1. HgPbTe2 (space group P4/mmm, No. 123): MACE-MPA-0 (machine-learned potential) elastic constant C44 9.36 GPa, VRH Poisson's ratio 0.327, isotropic aggregate VP 2.523 km s⁻¹, polycrystalline shear wave velocity 1.280 km s⁻¹, Debye temperature from elastic wave velocities 133.0 K
2. AlGaIn2S6 (space group P-6m2, No. 187): SevenNet-0 (machine-learned potential) elastic constant C44 30.45 GPa, VRH Poisson's ratio 0.375, isotropic aggregate VP 4.948 km s⁻¹, polycrystalline shear wave velocity 2.216 km s⁻¹, Debye temperature from elastic wave velocities 267.3 K
3. GaN3Sc2 (space group P-3m1, No. 164): PET-MAD-S 1.6 (machine-learned potential) elastic constant C44 103.5 GPa
4. MgCd2ZnO4 (space group P3m1): MACE-MPA-0 (machine-learned potential) elastic constant C44 19.60 GPa
5. S2Se6Sn3Ti (space group P-3m1, No. 164): PET-OMAD-S+D3(BJ) (machine-learned potential) elastic constant C44 18.29 GPa, VRH Poisson's ratio 0.267
6. ZrHfN2 (space group P-6m2): MACE-MPA-0 (machine-learned potential) elastic constant C44 126.8 GPa, VRH Poisson's ratio 0.248, isotropic aggregate VP 6.589 km s⁻¹, polycrystalline shear wave velocity 3.812 km s⁻¹, Debye temperature from elastic wave velocities 550.9 K
7. AlAsIn2P2 (space group I-4m2, No. 119): MACE-MPA-0 (machine-learned potential) elastic constant C44 41.45 GPa
8. FeNi5 (space group P-3m1, No. 164): PET-OMat-S (machine-learned potential) elastic constant C44 78.80 GPa
9. AlNb2TaW4 (space group P4/mmm, No. 123): PET-MAD-S 1.6 (machine-learned potential) elastic constant C44 95.57 GPa, VRH Poisson's ratio 0.318, isotropic aggregate VP 4.774 km s⁻¹, polycrystalline shear wave velocity 2.468 km s⁻¹, Debye temperature from elastic wave velocities 322.9 K
10. AlC2V3 (space group P6_3/mmc, No. 194): MACE-MPA-0 (machine-learned potential) elastic constant C44 149.8 GPa, VRH Poisson's ratio 0.261, isotropic aggregate VP 8.883 km s⁻¹, polycrystalline shear wave velocity 5.051 km s⁻¹, Debye temperature from elastic wave velocities 753.2 K
11. rock-salt CZr: DFT (PBE) elastic constant C44 156.8 GPa, VRH Poisson's ratio 0.209, isotropic aggregate VP 8.266 km s⁻¹, polycrystalline shear wave velocity 5.015 km s⁻¹, Debye temperature from elastic wave velocities 702.0 K [observed: C44 = 159 GPa (rock salt, single crystal), Poisson's ratio = 0.2 (face-centred cubic), longitudinal speed of sound = 8.24 km/s (298 K), Debye temperature = 700 K (from elastic constants, per gram-atom of alloy)]
12. BLiS4Si (space group I-4, No. 82): SevenNet-l3i5 (machine-learned potential) elastic constant C44 34.94 GPa, VRH Poisson's ratio 0.256, isotropic aggregate VP 5.838 km s⁻¹, polycrystalline shear wave velocity 3.342 km s⁻¹, Debye temperature from elastic wave velocities 417.4 K